Simulation summary

According to LAK, hexagonal Sn3CuZr5 (P63/mcm) (-3% [11-20] uniaxial strain) has a volume of 21.8 Å^3/atom. At the PBEsol level, tetragonal In2NaLiSe4 (I-4) shows a hole effective mass (harmonic mean over directions) of 0.480 m₀. According to PBEsol, Cr2CdS4 thiospinel has a lattice parameter along the a axis of 10.15 Å, a mass density of 4.378 g/cc and an average nearest-neighbor distance ⟨d_NN⟩ of 2.400 Å. When it is measured, a = 10.19 Å (spinel) and the density is 4.26 g/cm³ (spinel, X-ray). According to AM05, monoclinic Y2Cl3 (C2/m) (+3.6% isotropic strain within the (001) plane) has an electron effective mass m* of 2.41 m₀. At the PBE level, zinc blende InSb (F-43m) shows a B_0 of 37 GPa. When it is measured, the bulk modulus is 45.6 GPa (zincblende, ultrasonic). At the PBE+D3(BJ) level, hexagonal SbVSe4 (P-6m2) (+1% isotropic strain within the (0001) plane) shows a calculated E_gap of 0.00 eV. According to PET-OMat-S (machine-learned potential), orthorhombic In7P5As2 (Imm2) (Imm2 ordered phase, 29% dissimilar pairs) (remark: without LO-TO splitting) has a top zone-centre optical mode of 316 1/cm. According to LDA, a 2D form of MoS2 has a work function of 5.28 eV. According to r2SCAN, orthorhombic In4PAs3 (Pmm2) has a volume of 27.8 Å^3/atom. According to SevenNet-l3i5+D3(BJ) (machine-learned potential), tetragonal SnZrSr2O6 (I4/m) has a volume of 13.8 Å^3/atom. According to PBEsol, hexagonal MoFe2 (P63/mmc) (remark: doubtful) has a magnetic moment of 0.41 μ_B/atom. According to rev-vdW-DF2, rhombohedral Tl2GeCl3I3 (R3m) (-1.5% isotropic strain within the (0001) plane) has a volume of 31.8 Å^3/atom. According to PET-OMat-S+D3(BJ) (machine-learned potential), trigonal Cd2SSe (P3m1) (-1% isotropic strain within the (0001) plane) has an E_strain of 1.435 meV atom⁻¹ and an average in-plane stress (tensile positive) of -0.865 GPa. According to PBE, Ta2NbVO10 (Pm) (+0.75% uniaxial strain along [001]) has a volume of 13.8 Å^3/atom. According to LDA, trigonal Zn2Cd3SnO6 (P3m1) (remark: doubtful: it includes the strain energy of another functional's geometry) has a ΔH_f of -1.16 eV/atom. According to LDA, a sheet of BiSbTe3 has a ΔH_f of -0.10 eV/atom.